H-passivated Ge(100)-2×1 surface made up of H–Ge–Ge–H dimers, band of the antisymmetric deformation of CH3 bonded to N (mixed with the antisymmetric deformation of CH3 bonded to C; scissor of CH2 bonded to C and N; the higher in wavenumber of 2 such; 4 modes per cell) at the reacting site after the step Ge-H* + Hf(NEtMe)4 → Ge-Hf(NEtMe)3* + HNEtMe, A_cell = 1.3 nm² by PBEsol (remark: the product may have lower forms) => harmonic wavenumber (intensity-weighted mean) 1436 cm-1
Si(001)-(2×1) slab with the remaining surface sites passivated by hydrogen, band of the symmetric Si-H stretch of SiH3 bonded to Ge (2 modes per cell) at the reacting site after the step Si2H6(g) → SiH3* + SiH3* (at neighbouring atoms of two dimers in one row (bare Ge and bare Ge)), A_cell = 2.4 nm² by rev-vdW-DF2 (remark: the product may have lower forms) => harmonic wavenumber (intensity-weighted mean) 2127 cm-1
β-Si3N4 (P6_3/m, #176), carbon–aluminum complex (CSi–AlSi), charge -1, Cs symmetry, local vibrational mode: the 2nd highest of 2, in a phonon gap by HSE06 at r2SCAN's lattice (remark: its lab check passed, but had no case like this) => harmonic wavenumber 790 cm-1
α-quartz SiO2 (P3_221, #154), zirconium–carbon complex (ZrSi–CSi), charge 0, C1 symmetry, local vibrational mode: the highest of 5, in a phonon gap by PBEsol at r2SCAN's lattice (remark: its lab check passed, but had no case like this; the structure may be metastable in r2SCAN) => harmonic wavenumber 1011 cm-1
gaseous Ge(SH), name: (sulfanyl)germanium by ωB97X-D3(BJ) => harmonic wavenumber (mode 1 of 3 in ascending order) 418 cm-1, harmonic wavenumber (mode 2 of 3 in ascending order) 661 cm-1, harmonic wavenumber (mode 3 of 3 in ascending order) 2710 cm-1
a-Si2N2O with NH2, OH and NH surface densities of 1.7, 3.4 and 3.4 nm⁻², band of the bend of OH bonded to Si (mixed with the rock of NH2 bonded to Si; the 3rd highest in wavenumber of 3 such; one mode per cell), A_cell = 1.2 nm² by rev-vdW-DF2 (remark: such values missed their lab check in r2SCAN+rVV10; one small patch, and a learned potential made the glass) => harmonic wavenumber 831 cm-1
wurtzite GaN, hydrogen–oxygen complex (H_i–O_N), charge 0, Cs symmetry, local vibrational mode: the 2nd highest of 4 by r²SCAN => harmonic wavenumber 1291 cm-1, harmonic wavenumber (D in place of the defect's H) 940 cm-1, harmonic wavenumber (¹⁸O in place of ¹⁶O at the defect's O) 1289 cm-1
monoclinic HfO2, fluorine–carbon complex (FO–CO), charge +2, at a 3-fold site of O, C1 symmetry, local vibrational mode: the only one, mainly a stretch of O-C by PBEsol at r2SCAN's lattice (remark: its lab check passed, but had no case like this) => harmonic wavenumber 935 cm-1
corundum (Al2O3), vacancy–carbon complex (VO–CO), charge 0, C1 symmetry, local vibrational mode: the highest of 2 by PBEsol at r2SCAN's lattice (remark: its lab check passed, but had no case like this) => harmonic wavenumber 1043 cm-1
bixbyite In2O3 (Ia-3, #206), nitrogen-for-oxygen substitution (NO), charge 0, C1 symmetry, local vibrational mode: the only one, mainly a stretch of In-N by RPBE at r2SCAN's lattice (remark: its lab check passed, but had no case like this; may lie within the host's longitudinal optical band) => harmonic wavenumber 642 cm-1
HfZrO4 (Pc), C on O's site, polar orthorhombic phase, Hf and Zr in alternate (001) planes, charge +2, at a 4-fold site of O, C1 symmetry, local vibrational mode: the 2nd highest of 2, an asymmetric O-C-Zr stretch by PBEsol at r2SCAN's lattice (remark: its lab check passed, but had no case like this) => harmonic wavenumber 856 cm-1
(3 NH2 + NH3)/AlN(0001) with one adsorbate atop every surface Al, band of the torsion of NH3 bonded to Al (mixed with the motion of the slab's own bonds; one mode per cell), A_cell = 1.0 nm² by rev-vdW-DF2 (remark: the slab has an unscreened polarization field) => harmonic wavenumber 546 cm-1
fluorinated wurtzite ZnO(10-10), with 11.9 F per nm², band of the antisymmetric Zn-F stretch of F bonded to three Zn (mixed with the skeletal bend at Zn bonded to four F and O; skeletal bend at Zn bonded to two F and two O; 12 modes per cell), A_cell = 1.3 nm² by rev-vdW-DF2 (remark: such values missed their lab check in r2SCAN+rVV10; less sure, as it couples to atoms that were held) => harmonic wavenumber (intensity-weighted mean) 358 cm-1
hexagonal La2O3 (P-3m1, #164), hydrogen interstitial defect (H_i), charge +1, Cs symmetry, local vibrational mode: the 2nd highest of 3, a bend or wag of H across its bond to O by RPBE at r2SCAN's lattice (remark: the structure may be metastable in r2SCAN) => harmonic wavenumber 1142 cm-1
gaseous TaBr2⁺, triplet, cation of: tantalum dibromide by ωB97X-D3(BJ) => harmonic wavenumber (mode 1 of 3 in ascending order) 60 cm-1, harmonic wavenumber (mode 2 of 3 in ascending order) 310 cm-1, harmonic wavenumber (mode 3 of 3 in ascending order) 336 cm-1
4H-SiC (P63mc), interstitial N next to interstitial O, 4H polytype, charge -1, Cs symmetry, local vibrational mode: the highest of 5, mainly a stretch of C-N by RPBE at r2SCAN's lattice => harmonic wavenumber 1249 cm-1